Simulation summary

TiNi<sub>8</sub> (I4/mmm, tetragonal) by MEAM (force field) => bulk modulus B<sub>0</sub> 177 GPa